Calculations on 1T-PdSe2 (P-3m1) with optPBE-vdW yield a density of states within about 0.2 eV of the Fermi level of 0.431 states/eV per atom, a mean Fermi velocity of 5.081 10⁵ m/s, a shear modulus (Hill average) of 19.01 GPa, a Young's modulus (Hill average) of 51.07 GPa, an elastic constant C11 of 121.2 GPa and an elastic constant C12 of 49.88 GPa.

Calculations on In$_{3}$BNAs$_{3}$ (#160) with LDA yield a density of states within about 0.2 eV of the Fermi level of 0.182 states/eV per atom.